Computed values

* orthorhombic Ag₂GeSTe₂ (space group Cmc2₁, orthorhombic): vdW-DF2 energy of mixing from Ag2GeS3 and Ag2GeTe3 in the Cmc21 structure 24.39 meV/atom